Simulation summary

According to AM05, Ru₃Nb (I4/mmm) (on the lattice of NbAl3) has a density of electronic states g(E) within roughly 0.2 eV on either side of the Fermi level of 1.285 states/eV per atom and a Fermi velocity averaged over the Fermi surface of 3.728 10⁵ m/s.
According to PET-MAD-S 1.6 (machine-learned potential), AuLaSi (Pmmm) (remark: without LO-TO splitting) has an ω_max(Γ) of 344 cm⁻¹.
According to TASK, face-centered cubic Ag (+2% uniaxial strain along [110]) has a density of electronic states g(E) within roughly 0.2 eV on either side of the Fermi level of 0.242 states/eV per atom, a Fermi velocity averaged over the Fermi surface of 15.71 10⁵ m/s, a direction-averaged ωp of 9.648 eV and a direction-averaged resistivity scaling figure of merit (ρ0λ) of 8.506 10⁻¹⁶ Ω m². As measured, unstrained Ag (Fm-3m) has a plasma energy of 9 eV (approximate, Drude plasma energy).
According to r²SCANh, SrNa₂AsF (P4/mmm) has a theoretical energy band gap of 1.54 eV.
At the HSE level, BiInO₂ (R3̄m) shows a theoretical energy band gap of 0.00 eV.
According to MACE-MPA-0 (machine-learned potential), Hg₇S₂Se₂Te₃ (C2/m) (remark: without LO-TO splitting) has an ω_max(Γ) of 170 cm⁻¹.
According to GGA-PBEsol, TiNb5N6 (R32) has a theoretical energy band gap of 0.00 eV.
At the HSE level, MgZn2P2 (P-3m1) shows a theoretical lowest direct band-gap energy E_dir of 2.056 eV, a mh* (harmonic average over directions) of 0.295 mₑ, an isotropic shear modulus μ (Hill approximation) of 41.84 GPa, an E_VRH of 106.4 GPa, an elastic modulus C11 of 157.7 GPa and an elastic modulus C12 of 54.88 GPa.